Simulation summary

| Compound | Theory | Remark | Energy of the defect at the boundary minus that of the same defect in bulk WSi2 [eV] |
|---|---|---|---|
| diffusion of the interstitial N along the (114)[1-10] symmetric tilt grain boundary in C11b WSi2 | DFT-PBEsol | not checked against measurements | -2.24 |